tetragonal PbZn₄S₅ (I4̄m2) | PET-MAD-S 1.6 (machine-learned potential) | lowest optical phonon at the zone centre (negative if imaginary): -32.86 cm⁻¹